Calculated properties

formula  symmetry  system  functional  remark  result
Al2Sc  Fd-3m  Sc on Al's site paired with one Al vacancy  PBEsol  not checked against measurements  binding energy of the complex for Al vacancy and Sc on Al's site (positive if bound) 0.46 eV
gaseous Rh(OMe)2  -  name: dimethoxorhodium  ωB97X-D3(BJ)  -  Hirshfeld charge of the rhodium atom 0.38 e; q$_{Hirshfeld}$ per OCH₃ ligand -0.19 e; Hirshfeld ρ$_{s}$(Rh) 0.77; spin population on each methoxido ligand from Hirshfeld analysis 0.12
zinc-blende GeSi  F-43m  interstitial W, ordered model, neutral  r²SCAN + T-matrix and Boltzmann transport  this method missed its lab check; the real, disordered material conducts heat much less well  κ$_{L}$ at 300 K with 1 × 10¹⁷ defects/cm³ 127 W/(m K); lattice thermal conductivity κ$_{L}$ (300 K, 1e18 defects/cm³) 120 W/(m K); lattice thermal conductivity κ$_{l}$ (300 K, 1e19 defects/cm³) 82.6 W/(m K); κ$_{L}$ at 300 K with 1 × 10²⁰ defects/cm³ 32.6 W/(m K); phonon heat conductivity for 1 × 10²¹ defects per cubic centimeter at 300 K 10.7 W/(m K)
YMgAl  P-62m  r2SCAN structure  r2SCAN  -  areal ballistic conductance for transport normal to the (0001) plane 0.150 ×10¹⁵ S/m²; areal ballistic conductance for transport normal to the (10$\bar{1}$0) plane 0.0841 ×10¹⁵ S/m²; areal ballistic conductance for transport normal to the (11$\bar{2}$0) plane 0.0812 ×10¹⁵ S/m²; areal ballistic conductance for transport normal to the (10$\bar{1}$1) plane 0.135 ×10¹⁵ S/m²
originally adsorbate-free amorphous InGaZnO$_{4}$ following oxygen-to-bromine exchange (6.0 O removed per nm², 2 Br added per O removed)  -  removal of one surface atom as InBr3(g), lateral cell area of 1.16 nm²  rev-vdW-DF2//r²SCAN+rVV10  not checked against measurements; a rebuilt layer, which a real surface needn't reach; an upper bound; one patch of a glass that a learned potential made  ΔE$_{removal}$ at the most favorable site found, with any ligands drawn from the surface 2.93 eV
gas-phase fragmentation of Pd(CO) into atomic palladium and CO  -  -  CCSD(T)//ωB97X-D3(BJ)  not checked against measurements  D_0 1.87 eV
amorphous indium-zinc oxide (2:1 In:Zn)  -  In atom (bonded to 5 O; to 6 O without the defect; 2.85 Å from the defect) at an O vacancy (charge +2; the missing O was bonded to 3 In and 1 Zn; nearest metals Zn at 1.9 Å, In at 2.1 Å, In at 2.4 Å, In at 2.9 Å and In at 3.3 Å)  r2SCAN  not checked against measurements; a learned potential made the glass; includes a lasting rearrangement of the glass; without the cell's charged background, about 0.2 eV higher per unit of positive charge; with the core hole its sign may differ  initial-state In 1s core-level binding energy shift relative to the In average in the defect-free film -0.15 eV; change in the atom's initial-state In 1s binding energy on introducing the defect 0.30 eV
vitreous In$_{2}$O$_{3}$  -  reaction In-O + HF → In-F + H-O of one molecule with one In-O bond, single representative site, r(In–O) = 2.18 Å, 6 O on the attacked In, 4 In on the leaving O, angles to the bond 102°/104°/128°  PBE0-D3(BJ) on r²SCAN+rVV10 geometries  the same calculation in r2SCAN+rVV10 missed its lab check on reaction energies; a learned potential made the glass; other bonds change too; the search is unsure in glasses with a metal; the molecule falls apart with no barrier  energy change on reaction, starting from the free gas and the gas-free glass (negative when favoured) 0.14 eV